Simulation summary

reaction Mo(CH2CHCH2)Cp(CO)2* → Mo(CH2CHCH)Cp(CO)2* + H* on Mo(110) precovered with 11.4 H per nm², cell cross-section 1.75 nm^2
functional: harmonic transition-state theory on RPBE//rev-vdW-DF2
remark: may be too fast, as any rise to the separated fragments isn't counted
log10 of the reaction probability per collision from the gas (300 °C, if the layer doesn't block it): -6.8